DFT results

crystal	symmetry	method	result	experimental value
CrMoSe2S2	P-6m2	r2SCAN+rVV10 shifted to the HSE06 gap	n(0) 4.17; clamped-ion dielectric permittivity ε(∞) 17.4; index of refraction n for 589 nm light 4.08; birefringence in the long-wavelength limit 1.588; double refraction for 589 nm light 1.003; photon energy hν at the 1 per micron onset of direct absorption 0.79 eV	-
SrTbCuTe3	Cmcm	r2SCAN+rVV10 shifted to the HSE06 gap	n(0) 2.87; clamped-ion dielectric permittivity ε(∞) 8.26; index of refraction n for 589 nm light 3.32; birefringence in the long-wavelength limit 0.078; double refraction for 589 nm light 0.058; photon energy hν at the 1 per micron onset of direct absorption 1.79 eV	-
RbTlTe5	Cm	r2SCAN+rVV10 shifted to the HSE06 gap	n(0) 4.17; clamped-ion dielectric permittivity ε(∞) 17.4; index of refraction n for 589 nm light 4.57; birefringence in the long-wavelength limit 1.487; double refraction for 589 nm light 2.923; photon energy hν at the 1 per micron onset of direct absorption 0.90 eV	-
GeTe (germanium telluride)	Pnma	r2SCAN+rVV10 shifted to the HSE06 gap	n(0) 4.18; clamped-ion dielectric permittivity ε(∞) 17.5; index of refraction n for 589 nm light 5.36; birefringence in the long-wavelength limit 0.744; double refraction for 589 nm light 2.121; photon energy hν at the 1 per micron onset of direct absorption 1.18 eV	GeTe (R3m): electronic permittivity = 35 (2e+20 carriers per cm³); GeTe (distorted rock-salt, R3m): refractive index = 6 (electronic part, low-frequency (long-wavelength) limit)
honeycomb layered Na3Co2SbO6	-	r2SCAN+U shifted to the HSE06 gap	n(0) 1.85; clamped-ion dielectric permittivity ε(∞) 3.43; index of refraction n for 589 nm light 1.89; birefringence in the long-wavelength limit 0.099; double refraction for 589 nm light 0.111; Abbe coefficient 32	-
Nd4Re2O11	P42/n	r2SCAN shifted to the HSE06 gap	n(0) 2.39; clamped-ion dielectric permittivity ε(∞) 5.71; index of refraction n for 589 nm light 2.50; birefringence in the long-wavelength limit 0.071; double refraction for 589 nm light 0.213; photon energy hν at the 1 per micron onset of direct absorption 1.68 eV	-
NaTbF4	I41/amd	r2SCAN shifted to the HSE06 gap	n(0) 1.47; clamped-ion dielectric permittivity ε(∞) 2.15; index of refraction n for 589 nm light 1.47; birefringence in the long-wavelength limit 0.007; double refraction for 589 nm light 0.007; Abbe coefficient 100	NaTbF4 (hexagonal, P-6): refractive index = 1.506 (along c)
BaYS2F	P4/mmm	r2SCAN+rVV10 shifted to the HSE06 gap	n(0) 2.12; clamped-ion dielectric permittivity ε(∞) 4.50; index of refraction n for 589 nm light 2.21; birefringence in the long-wavelength limit 0.196; double refraction for 589 nm light 0.245; Abbe coefficient 16	-
LiPdIO6	P-31c	r2SCAN shifted to the HSE06 gap	n(0) 2.24; clamped-ion dielectric permittivity ε(∞) 5.01; index of refraction n for 589 nm light 2.35; birefringence in the long-wavelength limit 0.318; double refraction for 589 nm light 0.385; Abbe coefficient 14	-
AgGaGeSe4	I-4	r2SCAN+rVV10 shifted to the HSE06 gap	n(0) 2.67; clamped-ion dielectric permittivity ε(∞) 7.14; index of refraction n for 589 nm light 2.99; birefringence in the long-wavelength limit 0.057; double refraction for 589 nm light 0.055; photon energy hν at the 1 per micron onset of direct absorption 2.32 eV	-
Ag3InGa8Se14	Cm	r2SCAN+rVV10 shifted to the HSE06 gap	n(0) 2.65; clamped-ion dielectric permittivity ε(∞) 7.04; index of refraction n for 589 nm light 2.90; birefringence in the long-wavelength limit 0.010; double refraction for 589 nm light 0.023; photon energy hν at the 1 per micron onset of direct absorption 2.63 eV	-
Fr2RbCrF6	Fm-3m	r2SCAN+U shifted to the HSE06 gap	n(0) 1.55; clamped-ion dielectric permittivity ε(∞) 2.39; index of refraction n for 589 nm light 1.56; Abbe coefficient 82; photon energy hν at the 1 per micron onset of direct absorption 8.35 eV; theoretical offset of the absorption onset above the band gap 2.42 eV	-
Sr2ScAlS5	Cmc21	r2SCAN shifted to the HSE06 gap	n(0) 2.25; clamped-ion dielectric permittivity ε(∞) 5.06; index of refraction n for 589 nm light 2.35; birefringence in the long-wavelength limit 0.040; double refraction for 589 nm light 0.051; Abbe coefficient 17	-
YAlSe3	Cm	r2SCAN+rVV10 shifted to the HSE06 gap	n(0) 2.50; clamped-ion dielectric permittivity ε(∞) 6.24; index of refraction n for 589 nm light 2.74; birefringence in the long-wavelength limit 0.061; double refraction for 589 nm light 0.106; photon energy hν at the 1 per micron onset of direct absorption 2.27 eV	-
SrTiF6·2H2O	P21/c	r2SCAN shifted to the HSE06 gap	n(0) 1.50; clamped-ion dielectric permittivity ε(∞) 2.26; index of refraction n for 589 nm light 1.52; birefringence in the long-wavelength limit 0.014; double refraction for 589 nm light 0.015; Abbe coefficient 58	-
C6H18HgMnN4Sb2Se5	P-1	r2SCAN+rVV10 shifted to the HSE06 gap	n(0) 2.41; clamped-ion dielectric permittivity ε(∞) 5.82; index of refraction n for 589 nm light 2.93; birefringence in the long-wavelength limit 0.340; double refraction for 589 nm light 1.122; photon energy hν at the 1 per micron onset of direct absorption 2.15 eV	-
NZP-type calcium titanium phosphate	-	r2SCAN shifted to the HSE06 gap	n(0) 1.82; clamped-ion dielectric permittivity ε(∞) 3.30; index of refraction n for 589 nm light 1.86; birefringence in the long-wavelength limit 0.002; double refraction for 589 nm light 0.000; Abbe coefficient 24	-
CsTbSnI6	P312	r2SCAN+rVV10 shifted to the HSE06 gap	n(0) 2.07; clamped-ion dielectric permittivity ε(∞) 4.27; index of refraction n for 589 nm light 2.19; birefringence in the long-wavelength limit 0.059; double refraction for 589 nm light 0.097; Abbe coefficient 10	-
Ce2I3Cl2	C2/m	r2SCAN+U shifted to the HSE06 gap	n(0) 2.41; clamped-ion dielectric permittivity ε(∞) 5.82; index of refraction n for 589 nm light 1.91; birefringence in the long-wavelength limit 0.926; double refraction for 589 nm light 0.439; photon energy hν at the 1 per micron onset of direct absorption 0.98 eV	-
AmTa2O7	C2/m	r2SCAN shifted to the HSE06 gap	n(0) 2.33; clamped-ion dielectric permittivity ε(∞) 5.45; index of refraction n for 589 nm light 2.68; birefringence in the long-wavelength limit 0.303; double refraction for 589 nm light 0.534; photon energy hν at the 1 per micron onset of direct absorption 1.99 eV	-
Ca2NiH4	C2/c	r2SCAN shifted to the HSE06 gap	n(0) 2.31; clamped-ion dielectric permittivity ε(∞) 5.34; index of refraction n for 589 nm light 2.68; birefringence in the long-wavelength limit 0.064; double refraction for 589 nm light 0.219; photon energy hν at the 1 per micron onset of direct absorption 2.23 eV	-
InGa2I3	I4/mmm	r2SCAN+rVV10 shifted to the HSE06 gap	n(0) 2.82; clamped-ion dielectric permittivity ε(∞) 7.97; index of refraction n for 589 nm light 3.33; birefringence in the long-wavelength limit 0.010; double refraction for 589 nm light 0.031; photon energy hν at the 1 per micron onset of direct absorption 1.59 eV	-
BiCuW2O8	P-1	r2SCAN shifted to the HSE06 gap + SOC	n(0) 2.42; clamped-ion dielectric permittivity ε(∞) 5.88; index of refraction n for 589 nm light 2.75; birefringence in the long-wavelength limit 0.371; double refraction for 589 nm light 0.638; photon energy hν at the 1 per micron onset of direct absorption 2.04 eV	-
orthorhombic magnesium germanium nitride	-	r2SCAN shifted to the HSE06 gap	n(0) 2.09; clamped-ion dielectric permittivity ε(∞) 4.38; index of refraction n for 589 nm light 2.14; birefringence in the long-wavelength limit 0.022; double refraction for 589 nm light 0.026; Abbe coefficient 31	-
ZnCr2(SeO3)4	Pc	r2SCAN+U shifted to the HSE06 gap	n(0) 1.93; clamped-ion dielectric permittivity ε(∞) 3.73; index of refraction n for 589 nm light 1.97; birefringence in the long-wavelength limit 0.033; double refraction for 589 nm light 0.035; Abbe coefficient 31	-
Tl5I3Br2	C2/m	r2SCAN+rVV10 shifted to the HSE06 gap	n(0) 2.33; clamped-ion dielectric permittivity ε(∞) 5.45; index of refraction n for 589 nm light 2.51; birefringence in the long-wavelength limit 0.017; double refraction for 589 nm light 0.021; photon energy hν at the 1 per micron onset of direct absorption 2.68 eV	-
KTlPb2Cl8	P2/m	r2SCAN+rVV10 shifted to the HSE06 gap	n(0) 1.97; clamped-ion dielectric permittivity ε(∞) 3.87; index of refraction n for 589 nm light 2.09; birefringence in the long-wavelength limit 0.076; double refraction for 589 nm light 0.148; photon energy hν at the 1 per micron onset of direct absorption 2.50 eV	-
ZrSb(PO4)3	R3c	r2SCAN shifted to the HSE06 gap	n(0) 1.63; clamped-ion dielectric permittivity ε(∞) 2.67; index of refraction n for 589 nm light 1.65; birefringence in the long-wavelength limit 0.009; double refraction for 589 nm light 0.010; Abbe coefficient 50	-
C20H22AuF6N2O6Sb	P-1	r2SCAN+rVV10 shifted to the HSE06 gap	n(0) 1.73; clamped-ion dielectric permittivity ε(∞) 2.99; index of refraction n for 589 nm light 1.79; birefringence in the long-wavelength limit 0.467; double refraction for 589 nm light 0.562; Abbe coefficient 15	-
FeAlF5	Immm	r2SCAN+U shifted to the HSE06 gap	n(0) 1.44; clamped-ion dielectric permittivity ε(∞) 2.06; index of refraction n for 589 nm light 1.44; birefringence in the long-wavelength limit 0.002; double refraction for 589 nm light 0.002; Abbe coefficient 91	-
SrBiCuTe3	P21/m	r2SCAN shifted to the HSE06 gap + SOC	n(0) 3.64; clamped-ion dielectric permittivity ε(∞) 13.2; index of refraction n for 589 nm light 4.34; birefringence in the long-wavelength limit 0.295; double refraction for 589 nm light 0.469; photon energy hν at the 1 per micron onset of direct absorption 0.82 eV	-
dellaite (Ca6Si3O11(OH)2)	-	r2SCAN shifted to the HSE06 gap	n(0) 1.66; clamped-ion dielectric permittivity ε(∞) 2.76; index of refraction n for 589 nm light 1.68; birefringence in the long-wavelength limit 0.013; double refraction for 589 nm light 0.014; Abbe coefficient 63	refractive index = 1.661 (dellaite, at 589 nm, triclinic)